Calculated properties

We ran DFT-HSE06 on a neutral vacant Ge site (site 1 of 3) in SnGe₃Si₁₀ (space group R3m) (42-atom cell) and found that its DOS within ~0.4 eV of EF is 0.080 states/eV per atom.